MgZr(CN2)3 [P6322]; DFT (r2SCAN); mass density 2.60 g/cm^3; crystal binding energy relative to isolated atoms 5.98 eV per atom
Fr₂NaAsI₆ [Fm-3m]; DFT (r2SCAN); mass density 4.95 g/cm^3; energy relative to competing phases 39 meV per atom
K₂HgO₂ [I4/mmm]; DFT (r2SCAN); mass density 4.86 g/cm^3; energy relative to competing phases -239 meV per atom; crystal binding energy relative to isolated atoms 2.77 eV per atom
LiSbO₂ [C2/c]; r2SCAN+rVV10; mass density 4.43 g/cm^3; energy relative to competing phases 57 meV per atom; crystal binding energy relative to isolated atoms 4.25 eV per atom
BiBrCl₂ [Immm]; r2SCAN+D4; mass density 4.65 g/cm^3; energy relative to competing phases 52 meV per atom
LiMgPtAs [F-43m]; DFT (r2SCAN); mass density 8.20 g/cm^3; energy relative to competing phases 198 meV per atom; crystal binding energy relative to isolated atoms 3.59 eV per atom; D(EF) 0.13 per eV per atom
Mo2Ag5Zn13 [R-3m]; DFT (r2SCAN); mass density 8.85 g/cm^3; crystal binding energy relative to isolated atoms 2.25 eV per atom; D(EF) 0.263 per eV per atom
LiMg4Au5Ge5 [I-4]; DFT (PBEsol); mass density 8.32 g/cm^3; D(EF) 0.38 per eV per atom
KTlWO₄ [C2/m]; r2SCAN+rVV10; mass density 6.33 g/cm^3; energy relative to competing phases 1 meV per atom; crystal binding energy relative to isolated atoms 5.37 eV per atom
Na₃In₂As₃ [Pmmn]; DFT (r2SCAN); mass density 4.30 g/cm^3; energy relative to competing phases 36 meV per atom; crystal binding energy relative to isolated atoms 2.59 eV per atom
KSmTe₂ [R-3m]; r2SCAN+rVV10; mass density 5.10 g/cm^3; energy relative to competing phases -148 meV per atom
Sr2Tl2N [Pmmn]; rev-vdW-DF2; mass density 7.53 g/cm^3; energy relative to competing phases 4 meV per atom; D(EF) 0.25 per eV per atom